Q: What does r²SCAN give for Y2H2SOSe2 (Pm)?
A: The electron effective mass is 1.32 m_e.